DFT results

| crystal | symmetry | method | calculated smallest direct gap [eV] |
|---|---|---|---|
| beryllium diphosphide (BeP2) | P2_1/c | HSEsol | 1.696 |